PrPdSn (space group P-62m) by r2SCAN -> ρ 8.64 g/cm³, energy above the convex hull of competing phases -43 meV/atom, N(E_F) 0.31 per eV per atom